Zn₅Rh₅Sr₂ (Pmmm, #47), neutral Sr-site vacancy (next to 12 Rh and 6 Zn), calculated in a cell of 24 atoms
functional: hybrid DFT (HSE06)
density of states within about 0.4 eV of the Fermi level: 0.370 states/eV per atom

Zn2In3AlO8 (R-3m), Pb substituting for In, 1 in 6
functional: DD-r2SCANH
theoretical widest gap near the Fermi level: 2.013 eV
theoretical gap between filled and empty levels: 0.000 eV

Al₃Ga₃ScN₇ (R3m, #160)
functional: DFT (LDA)
remark: doubtful: it includes the strain energy of another functional's geometry
formation energy: -1.4 eV/atom

CeS2 (P4/nmm)
functional: DFT (r2SCAN)
density of states within about 0.4 eV of the Fermi level: 1.706 states/eV per atom

PtBr₂I₂ (P-1, #2), neutral I-on-Br antisite defect (site 1 of 2), 30-atom cell, μ_i = μ_i(pure element)
functional: BEEF-vdW
remark: doubtful: it includes the strain energy of another functional's geometry
formation energy: 0.3 eV

InGa₅Sb₃Bi₂As (Pmm2, #25)
functional: DFT (r2SCAN)
density: 6.140 g/cm³
mean distance to the nearest neighbour: 2.626 Å
lattice constant a: 4.379 Å
lattice constant b: 13.18 Å
lattice constant c: 6.191 Å
mean distance from As to its 4 nearest neighbours: 2.527 Å

Mn₆GeGa (Amm2, #38)
functional: DFT (PBEsol)
formation energy: 0.0 eV/atom

Ni₂TiLaGe₂ (P-3m1, #164)
functional: DFT (PBEsol)
remark: without LO-TO splitting
highest zone-center phonon frequency: 260 cm-1

Rh₃W (P6₃/mmc, #194), Sn replacing W, site fraction 1/6
functional: r2SCAN+SOC
density of states within about 0.4 eV of the Fermi level: 0.686 states/eV per atom

perovskite barium tin oxide, Ca replacing Sn, site fraction 1/8
functional: DFT (r2SCAN)
lattice constant a: 4.177 Å
mean distance from the doped site to its 6 nearest neighbours: 2.220 Å
change in volume per atom: 3.342 %

AgCaO₂ (C2/m, #12)
functional: DFT (LDA)
volume: 13 Å³/atom

HfCdF₆, (001)-oriented slab, thickness ~8 Å, H replacing the outermost F atoms
functional: hybrid DFT (HSE06)
theoretical band gap: 4.2 eV

TaYN₂O (Pmc2₁, #26)
functional: LAK
hole mass (harmonic mean over directions): 0.952 m_e

Sc7CBr12 (R3), I substituting for Br (site 3 of 4), 1 in 24
functional: DFT (r2SCAN)
substitution energy: 0.8 eV

AgAsO₃ (R-3, #148)
functional: r2SCANh
theoretical widest gap near the Fermi level: 1.901 eV
theoretical gap between filled and empty levels: 1.901 eV

Li₃PSO₃ (Cm, #8)
functional: DFT (PBEsol)
remark: doubtful: the cell and its end members may not have kept one structure
energy of mixing from Li3PO4 and Li3PS4 in the I-42m structure: 55.53 meV/atom